Simulation summary

Crystal; Space group; Functional; Remark; Harmonic average of the effective mass of holes over crystal directions [m0]
CHN5O3; Cc; HSE06+D3; doubtful; 4.854